Ba2ScIrO6 (Fm-3m), Br substituting for O, 1 in 18
functional: r2SCAN
average distance from the impurity site to the 2 nearest atoms: 2.400 Å
relative change in mean atomic volume: 5.870 %

ordered Sn₁.₂₅Si₀.₇₅GeC (Cm, #8)
functional: LDA
remark: doubtful: it includes the strain energy of another functional's geometry
formation energy referenced to the Pmc21 phases of Si₂CGe and Sn₂CGe: -37.21 meV per atom

HfS₄Sn (P3m1, #156), Nb on the Hf site (NbHf) (site 1 of 2), sublattice concentration 1/6
functional: rVV10
remark: doubtful: the moment doesn't fit the electron count, so bands are partly filled on this k-mesh
net spin magnetization integrated over the cell: 0.612 μB
max. atomic spin moment ms: 0.355 μB

B₂GaP₂Sb(112̄0) (P3m1, #156), film 9.0 angstroms in thickness
functional: HLE16
conduction band minimum below the vacuum level: 5.2 eV